DFT results

We ran r2SCAN on ScCo2Zn4 in I4/mmm and found that its resistivity times mean free path along worst axis is 38.7 ×10⁻¹⁶ Ω m².
When PtInGe in C2/m is calculated with r2SCAN, the resistivity times mean free path along worst axis is 20.0 ×10⁻¹⁶ Ω m².
We ran r2SCAN on Dy2Al in Pnma, no. 62 and found that its resistivity times mean free path along worst axis is 32.0 ×10⁻¹⁶ Ω m².
When BaMg2Zn2 in I4/mmm, no. 139 is calculated with r2SCAN, the resistivity times mean free path along worst axis is 15.5 ×10⁻¹⁶ Ω m².
When BaEu2PtO5 in P-4b2, no. 117 is calculated with r2SCAN, the resistivity times mean free path along worst axis is 129 ×10⁻¹⁶ Ω m² and the spin polarisation of current is 100 %.
We ran r2SCAN on Zr3TiAs2P2 in P3m1, no. 156 and found that its resistivity times mean free path along worst axis is 48.6 ×10⁻¹⁶ Ω m².
We ran r2SCAN on LaPtBN in P4/nmm, no. 129 and found that its resistivity times mean free path along worst axis is 16.2 ×10⁻¹⁶ Ω m².
We ran r2SCAN on La12Ir5Pt2 in C2/m, no. 12 and found that its resistivity times mean free path along worst axis is 44.8 ×10⁻¹⁶ Ω m².
We ran r2SCAN on La5Ru2Au2 in Cmce, no. 64 and found that its resistivity times mean free path along worst axis is 52.6 ×10⁻¹⁶ Ω m².
We ran r2SCAN on Sc8CP3Se3 in R-3m, no. 166 and found that its resistivity times mean free path along worst axis is 36.4 ×10⁻¹⁶ Ω m².
We ran r2SCAN on La2AgAu3Sn4 in P-4m2, no. 115 and found that its resistivity times mean free path along worst axis is 29.8 ×10⁻¹⁶ Ω m².
When Ti2Ta3Mo4 in P-3m1, no. 164 is calculated with r2SCAN, the resistivity times mean free path along worst axis is 8.35 ×10⁻¹⁶ Ω m².
When Y4Cu3In in R-3m, no. 166 is calculated with r2SCAN, the resistivity times mean free path along worst axis is 17.5 ×10⁻¹⁶ Ω m².
We ran r2SCAN on CaCuZnSi2 in I-4m2, no. 119 and found that its resistivity times mean free path along worst axis is 20.7 ×10⁻¹⁶ Ω m².
When Ca2Zn7Ga in P-4m2, no. 115 is calculated with r2SCAN, the resistivity times mean free path along worst axis is 15.7 ×10⁻¹⁶ Ω m².
When Er6Ni2Ga in Immm, no. 71 is calculated with r2SCAN, the resistivity times mean free path along worst axis is 37.9 ×10⁻¹⁶ Ω m².